First-principles data

r2SCAN ΔSCF on r2SCAN+rVV10 geometries gives a surface Al atom (bonded to 3 O, and to Cl of the adsorbate; 0.4 Å above the adsorbate-free surface's top heavy atom; one of 3 alike) beside intact adsorbed AlCl3 on clean α-Al₂O₃(0001) (surface coverage 0.73 nm⁻²) (remark: its lab check passed, but had no case like this; its calibration, in a metal, may not carry over) a core-level Al 2p3/2 binding energy (from the vacuum level of the adsorbate-free surface, calibrated to one measured line) of 79.13 eV.